At the r²SCAN level, an O atom (bonded to 2 In and 2 Zn; 3.65 Å from the defect) at interstitial H (charge +1; as a hydroxyl; nearest metals Zn at 2.5 Å, In at 2.6 Å, Ga at 2.9 Å, Zn at 2.9 Å and Zn at 3.1 Å) in amorphous InGaZnO4 (cooled at 3 K/ps) (remark: such values missed their lab check; a learned potential made the glass; includes a lasting rearrangement of the glass; the sign means little, as η is near 1) shows a ¹⁷O quadrupolar coupling constant C_Q of -2.48 MHz and an EFG asymmetry parameter η of 0.99.